Calculated properties

bare Ru(0001), etch step XeF2(g) → F (on 3 Ru) + XeF (on 2 Ru) (XeF2 breaking its Xe-F bond), 1.01 nm² cell | r2SCAN+rVV10 (remark: not checked against measurements) | reaction energy (from the separated reactants to the product) -2.86 eV
t-phase HfO<sub>2</sub> (space group P42/nmc) with 25 cation% Ce, 0 GPa, Hf<sub>24</sub>Ce<sub>8</sub>O<sub>64</sub> quasirandom supercell, single configuration | r2SCAN (remark: not checked against measurements; the tetragonal cell is distorted, and is tetragonal only on average; the cell is held, and may deform if free) | mean optical permittivity 5.30
amorphous In-Ga-Zn oxide (In:Ga:Zn = 1:3:2), O atom (bonded to 2 Ga and 1 Zn; 3.00 Å from the defect) at interstitial H (charge -1; as H on metal; nearest metals Ga at 1.5 Å, Zn at 2.5 Å, In at 2.5 Å, Ga at 3.0 Å and Zn at 3.4 Å) | r2SCAN (remark: such values missed their lab check; a learned potential made the glass; usually not the lowest form at this charge) | quadrupole coupling C_Q of ¹⁷O 4.84 MHz | field-gradient asymmetry η 0.75
hydroxylated monoclinic HfO<sub>2</sub>(-111) with 2.3 terminal and 2.3 bridging OH per nm², after adsorption of 3.1 HF per nm², cell area 1.31 nm² | r2SCAN+rVV10 (remark: from a provisional projection) | mean ICOHP of the intact back bonds to Hf before the modification (surface O bonded to 1 H of the added atoms) -4.49 eV | mean ICOHP of the intact back bonds to Hf after the modification (surface O bonded to 1 H of the added atoms) -3.09 eV
(101)-oriented α-cristobalite SiO<sub>2</sub> with a single-silanol surface concentration of 4.9 × 10¹⁴ cm⁻², N atom (in C6H18HfN3; bonded to 2 H and Hf; accepting an H bond from O) of the adsorbed product of the step O-Hf(NEtMe)3* + NH3 → O-Hf(NH2)(NEtMe)2* + HNEtMe (earlier: Hf(NEtMe)4 binds at O-H and loses NEtMe as HNEtMe), adsorbed at a surface density of 0.61 × 10¹⁴ per cm² | PBEsol ΔSCF on r2SCAN+rVV10 geometries (remark: not checked against measurements; the product may have lower forms) | core-level N 1s binding-energy shift (relative to N bonded to 3 H in gaseous NH3) -2.04 eV
aqueous ionization of [Ce(OH)<sub>3</sub>(H<sub>2</sub>O)<sub>4</sub>]⁺ to [Ce(OH)<sub>4</sub>(H<sub>2</sub>O)<sub>2</sub>] and H⁺ accompanied by H<sub>2</sub>O loss | r2SCAN-D4/SMD//B3LYP-D4 with no outer waters and a literature proton hydration energy (remark: the same calculation in ωB97M-V/SMD missed its lab check; the method's mean absolute error on like measurements is 4.0 log units) | pKa at 25 °C 6.5
amorphous InGaZnO4 with 6.9 OH per nm², F atom (bonded to Ga of the surface; accepting an H bond from O) of reacted F2 (split into F (on Ga and Zn) and F (on Ga)), coverage 0.86 per nm² | r2SCAN+rVV10 (remark: one small patch, and a learned potential made the glass; the surface is metastable, as it has a lower form; other products may be lower) | bond length F-Ga (to the surface) 1.78 Å | hydrogen-bond length from H to its acceptor (accepted from O) 2.01 Å | height above the adsorbate-free surface's top heavy atom 0.4 Å
gas-phase dissociative ionization e⁻ + PHMe → PMe⁺ + H + 2 e⁻ | ωB97M-V//ωB97X-D3(BJ) (remark: not checked against measurements) | thermochemical threshold energy at 0 K 11.90 eV
amorphous ZrO<sub>2</sub> on an amorphous Al<sub>2</sub>O<sub>3</sub> substrate, O atom (bonded to 3 Al at 1.81 to 1.83 Å; 2.4 Å from the defect's centre; 3.9 Å into the amorphous Al2O3 from the interface) at an O vacancy (charge 0; 5.2 Å into the amorphous Al2O3 from the interface) in a stack | HSE06 ΔSCF (remark: atoms' shifts narrowly missed their lab check; one small model of the interface; includes this model's interface dipole) | core-level O 1s binding-energy shift (relative to the mean line inside the amorphous ZrO2 without the defect) 0.98 eV
single adatom of Ru on Ta(110) with one quarter of its top-layer sites taken by Si | transition-state theory on PBEsol with r2SCAN+rVV10's prefactor (remark: not checked against measurements; the added element's arrangement is assumed; the prefactor is assumed, and may be tenfold off) | rate per path of exchange with a surface atom (25 °C) 19 s⁻¹ | rate per path of exchange with a surface atom (100 °C) 3600 s⁻¹ | rate per path of exchange with a surface atom (250 °C) 1.4e+06 s⁻¹ | rate per path of exchange with a surface atom (400 °C) 3.9e+07 s⁻¹
Si(100)-(2×1), with one H on each dimer atom, etch step (*Si)2(*SiH)SiH + NF2(g) → (*Si)2(*SiH)Si• + NHF2(g) (NF2• taking H), 1.18 nm² cell | transition-state theory on RPBE//r2SCAN+rVV10 (remark: r2SCAN+rVV10 missed its lab check on barriers; semilocal DFT tends to lower or remove radicals' barriers) | log10 of the rate of crossing the barrier in s⁻¹ (from the gas at 1 Torr, per free site, 25 °C) -6.0 | log10 of the rate of crossing the barrier in s⁻¹ (from the gas at 1 Torr, per free site, 250 °C) -2.3 | log10 of the rate of crossing the barrier in s⁻¹ (from the gas at 1 Torr, per free site, 600 °C) -0.1
Al<sub>3</sub>Sc (space group Pm-3m, cubic), freestanding 3.06-nm-thick (100)-oriented thin film, 15 atomic planes, both outermost planes Al, [010] transport at 300 K | PBEsol on rescaled r2SCAN geometries (remark: not checked against measurements) | ballistic conductance per width 20.5 G₀/nm | ballistic conductance per cross-sectional area 0.520 ×10¹⁵ S/m² | ratio to the bulk's ballistic conductance per area 0.890 | ratio to the bulk's conductivity (at the same constant relaxation time) 0.855
gas-phase dissociative ionization e⁻ + AlMe(dmae) → AlMe⁺ + dmae + 2 e⁻, dmae: 2-dimethylaminoethoxo | PBE0-D3(BJ)//ωB97X-D3(BJ) (remark: not checked against measurements) | thermochemical threshold energy at 0 K 11.60 eV
monoclinic (P21/c) Hf0.5Zr0.5O2 with Zn on 3.12% of the cation sites and compensating vacancies on 1.56% of the O sites, clamped to the polar phase's (001) plane at +2% biaxial strain, in its own lowest orientation, one quasi-random Zr16Hf15ZnO63 cell | PBEsol (remark: not checked against measurements) | mean static permittivity (at fixed strain) 19.2 | static permittivity normal to the film (at fixed strain, with its long axis in the film's plane and its twofold axis in the film's plane) 21.6 | mean optical permittivity 5.07 | lowest principal static permittivity (at fixed strain) 16.3 | middle principal static permittivity (at fixed strain) 19.6 | highest principal static permittivity (at fixed strain) 21.7
dissociative electron attachment to gas-phase CF<sub>3</sub>SH producing CF<sub>3</sub>⁻ and SH, parent molecule: trifluoromethanethiol | PBE0-D3(BJ)//ωB97X-D3(BJ) (remark: not checked against measurements) | thermochemical threshold energy at 0 K 1.67 eV
BN(C(CH<sub>3</sub>)(NCH(CH<sub>3</sub>)<sub>2</sub>))(CH(CH<sub>3</sub>)<sub>2</sub>)(ads) on Cu(111) | RPBE//rev-vdW-DF2 (remark: the same calculation in rev-vdW-DF2 missed its lab check) | formation energy (against BH3(g), NH3(g), CH4(g) and H2(g)) 8.24 eV